a-InGaZnO (In:Ga:Zn = 1:1:2), O atom (bonded to 2 In, 1 Ga and 1 Zn at 1.99 to 2.25 Å), defect-free, quenched sample 3 by r2SCAN (remark: such values missed their lab check; a learned potential made the glass; the sign means little, as η is near 1) => ¹⁷O quadrupolar coupling constant C_Q 2.57 MHz, asymmetry parameter of the nuclear quadrupole interaction 0.98
amorphous phase of InGaZnO4 (3 K/ps quench), In atom (bonded to 5 O; to 6 O without the defect; 2.35 Å from the defect) at an O vacancy (charge +2; the missing O was bonded to 3 In; nearest metals In at 2.2 Å, In at 2.3 Å, In at 2.4 Å, Zn at 2.8 Å and Ga at 3.4 Å) by r2SCAN (remark: such values missed their lab check, which had only other elements; a learned potential made the glass; includes a lasting rearrangement of the glass) => QCC C_Q for In-115 -158 MHz, asymmetry parameter of the nuclear quadrupole interaction 0.57
the gas-phase ion-pair formation e⁻ + PCl2(NCO) → PCl2⁺ + NCO⁻ + e⁻ by ωB97M-V//ωB97X-D3(BJ) (remark: not checked against measurements) => reaction threshold energy from thermochemistry at 0 K 8.60 eV
nitrogen substituting for oxygen in amorphous gallium zinc oxide with Ga:Zn = 1:1, at an O site originally bonded to Ga at 1.83 Å, Ga at 1.88 Å, Zn at 1.99 Å by r2SCAN (remark: a learned potential made the glass; not checked against measurements, and a related check on crystals missed; the RPA puts such levels lower in energy; one site in one model) => charge-state transition level (-1/+1) under the CBM 1.03 eV